BaAu2 intermetallic (P6/mmm, hexagonal), crystal structure from r2SCAN by PBEsol + Boltzmann transport with a constant mean free path (remark: not checked against measurements) -> three-axis-averaged transverse orbital Δρ/ρ(0) at Bℓ = 100 T nm (ℓ the mean free path) 1.2 %, three-axis-averaged transverse orbital Δρ/ρ(0) at Bℓ = 1000 T nm (ℓ the mean free path) 42 %, orbital LMR at B × MFP = 100 T nm (mean of three axes) 0.77 %, orbital LMR at B × MFP = 1000 T nm (mean of three axes) 12 %
BaAg2Sn2 intermetallic (I4/mmm, tetragonal), crystal structure from r2SCAN by r2SCAN + Boltzmann transport with a constant mean free path (remark: not checked against measurements) -> three-axis-averaged transverse orbital Δρ/ρ(0) at Bℓ = 100 T nm (ℓ the mean free path) 0.85 %, three-axis-averaged transverse orbital Δρ/ρ(0) at Bℓ = 1000 T nm (ℓ the mean free path) 27 %, orbital LMR at B × MFP = 100 T nm (mean of three axes) 0.27 %, orbital LMR at B × MFP = 1000 T nm (mean of three axes) 9.1 %
YPdTl intermetallic (P-62m, hexagonal), crystal structure from r2SCAN by r2SCAN + Boltzmann transport with a constant mean free path (remark: not checked against measurements) -> three-axis-averaged transverse orbital Δρ/ρ(0) at Bℓ = 100 T nm (ℓ the mean free path) 3.2 %, three-axis-averaged transverse orbital Δρ/ρ(0) at Bℓ = 1000 T nm (ℓ the mean free path) 66 %, orbital LMR at B × MFP = 100 T nm (mean of three axes) 1.2 %, orbital LMR at B × MFP = 1000 T nm (mean of three axes) 19 %
FeAl6 intermetallic (Cmcm, orthorhombic), after r2SCAN structural relaxation, unit cell with b < a < c by r2SCAN + Boltzmann transport with a constant mean free path (remark: not checked against measurements) -> three-axis-averaged transverse orbital Δρ/ρ(0) at Bℓ = 100 T nm (ℓ the mean free path) 3.0 %, three-axis-averaged transverse orbital Δρ/ρ(0) at Bℓ = 1000 T nm (ℓ the mean free path) 80 %, orbital LMR at B × MFP = 100 T nm (mean of three axes) 1.6 %, orbital LMR at B × MFP = 1000 T nm (mean of three axes) 21 %
Ti2GeC MAX phase, crystal structure from r2SCAN by r2SCAN + Boltzmann transport with a constant mean free path (remark: not checked against measurements) -> three-axis-averaged transverse orbital Δρ/ρ(0) at Bℓ = 100 T nm (ℓ the mean free path) 0.81 %, three-axis-averaged transverse orbital Δρ/ρ(0) at Bℓ = 1000 T nm (ℓ the mean free path) 22 %, orbital LMR at B × MFP = 100 T nm (mean of three axes) 0.25 %, orbital LMR at B × MFP = 1000 T nm (mean of three axes) 6.2 %
Cs (Fm-3m), r2SCAN structure by HSE06 + Boltzmann transport with a constant mean free path (remark: not checked against measurements) -> three-axis-averaged transverse orbital Δρ/ρ(0) at Bℓ = 100 T nm (ℓ the mean free path) 0.039 %, three-axis-averaged transverse orbital Δρ/ρ(0) at Bℓ = 1000 T nm (ℓ the mean free path) 1.1 %, orbital LMR at B × MFP = 100 T nm (mean of three axes) 0.050 %, orbital LMR at B × MFP = 1000 T nm (mean of three axes) 1.3 %
L12 Mg3In (Pm-3m, cubic), crystal structure from r2SCAN by r2SCAN + Boltzmann transport with a constant mean free path (remark: not checked against measurements) -> three-axis-averaged transverse orbital Δρ/ρ(0) at Bℓ = 100 T nm (ℓ the mean free path) 2.4 %, three-axis-averaged transverse orbital Δρ/ρ(0) at Bℓ = 1000 T nm (ℓ the mean free path) 48 %, orbital LMR at B × MFP = 100 T nm (mean of three axes) 1.7 %, orbital LMR at B × MFP = 1000 T nm (mean of three axes) 29 %
rock-salt yttrium monosulphide, crystal structure from r2SCAN by r2SCAN + Boltzmann transport with a constant mean free path (remark: not checked against measurements) -> three-axis-averaged transverse orbital Δρ/ρ(0) at Bℓ = 100 T nm (ℓ the mean free path) 0.55 %, three-axis-averaged transverse orbital Δρ/ρ(0) at Bℓ = 1000 T nm (ℓ the mean free path) 10 %, orbital LMR at B × MFP = 100 T nm (mean of three axes) 0.30 %, orbital LMR at B × MFP = 1000 T nm (mean of three axes) 2.6 %
Al3Ir (P63/mmc), r2SCAN structure by r2SCAN + spin-orbit coupling + Boltzmann transport with a constant mean free path (remark: not checked against measurements) -> three-axis-averaged transverse orbital Δρ/ρ(0) at Bℓ = 100 T nm (ℓ the mean free path) 0.54 %, three-axis-averaged transverse orbital Δρ/ρ(0) at Bℓ = 1000 T nm (ℓ the mean free path) 24 %, orbital LMR at B × MFP = 100 T nm (mean of three axes) 0.084 %, orbital LMR at B × MFP = 1000 T nm (mean of three axes) 3.2 %
Ca3Ag8 intermetallic (Im-3m, cubic), crystal structure from r2SCAN by LAK + Boltzmann transport with a constant mean free path (remark: not checked against measurements) -> three-axis-averaged transverse orbital Δρ/ρ(0) at Bℓ = 100 T nm (ℓ the mean free path) 7.7 %, three-axis-averaged transverse orbital Δρ/ρ(0) at Bℓ = 1000 T nm (ℓ the mean free path) 160 %, orbital LMR at B × MFP = 100 T nm (mean of three axes) 5.0 %, orbital LMR at B × MFP = 1000 T nm (mean of three axes) 50 %
CaAu2 intermetallic (Imma, orthorhombic), structure optimized with r2SCAN, axes chosen so that c > b > a by PBEsol + Boltzmann transport with a constant mean free path (remark: not checked against measurements) -> three-axis-averaged transverse orbital Δρ/ρ(0) at Bℓ = 100 T nm (ℓ the mean free path) 2.5 %, three-axis-averaged transverse orbital Δρ/ρ(0) at Bℓ = 1000 T nm (ℓ the mean free path) 49 %, orbital LMR at B × MFP = 100 T nm (mean of three axes) 1.4 %, orbital LMR at B × MFP = 1000 T nm (mean of three axes) 22 %
δ′-dititanium nitride, crystal structure from r2SCAN by PBEsol + Boltzmann transport with a constant mean free path (remark: not checked against measurements) -> three-axis-averaged transverse orbital Δρ/ρ(0) at Bℓ = 100 T nm (ℓ the mean free path) 1.9 %, three-axis-averaged transverse orbital Δρ/ρ(0) at Bℓ = 1000 T nm (ℓ the mean free path) 42 %, orbital LMR at B × MFP = 100 T nm (mean of three axes) 0.72 %, orbital LMR at B × MFP = 1000 T nm (mean of three axes) 13 %
LuAuAl intermetallic (P-62m, hexagonal), crystal structure from r2SCAN by r2SCAN + spin-orbit coupling + Boltzmann transport with a constant mean free path (remark: not checked against measurements) -> three-axis-averaged transverse orbital Δρ/ρ(0) at Bℓ = 100 T nm (ℓ the mean free path) 1.6 %, three-axis-averaged transverse orbital Δρ/ρ(0) at Bℓ = 1000 T nm (ℓ the mean free path) 36 %, orbital LMR at B × MFP = 100 T nm (mean of three axes) 0.61 %, orbital LMR at B × MFP = 1000 T nm (mean of three axes) 13 %
B2 CaCd (Pm-3m, cubic), crystal structure from r2SCAN by LAK + Boltzmann transport with a constant mean free path (remark: not checked against measurements) -> three-axis-averaged transverse orbital Δρ/ρ(0) at Bℓ = 100 T nm (ℓ the mean free path) 1.8 %, three-axis-averaged transverse orbital Δρ/ρ(0) at Bℓ = 1000 T nm (ℓ the mean free path) 30 %, orbital LMR at B × MFP = 100 T nm (mean of three axes) 0.33 %, orbital LMR at B × MFP = 1000 T nm (mean of three axes) 5.1 %
NaHg2 intermetallic (P6/mmm, hexagonal), crystal structure from r2SCAN by PBEsol + Boltzmann transport with a constant mean free path (remark: not checked against measurements; the lattice has imaginary phonons at 295 K in one or more functionals) -> three-axis-averaged transverse orbital Δρ/ρ(0) at Bℓ = 100 T nm (ℓ the mean free path) 1.1 %, three-axis-averaged transverse orbital Δρ/ρ(0) at Bℓ = 1000 T nm (ℓ the mean free path) 27 %, orbital LMR at B × MFP = 100 T nm (mean of three axes) 0.34 %, orbital LMR at B × MFP = 1000 T nm (mean of three axes) 7.8 %
Ti3Pd5 (P4/mmm), r2SCAN structure by HSE06 + Boltzmann transport with a constant mean free path (remark: not checked against measurements; the lattice has imaginary phonons at 295 K in one or more functionals) -> three-axis-averaged transverse orbital Δρ/ρ(0) at Bℓ = 100 T nm (ℓ the mean free path) 2.4 %, three-axis-averaged transverse orbital Δρ/ρ(0) at Bℓ = 1000 T nm (ℓ the mean free path) 55 %, orbital LMR at B × MFP = 100 T nm (mean of three axes) 0.86 %, orbital LMR at B × MFP = 1000 T nm (mean of three axes) 12 %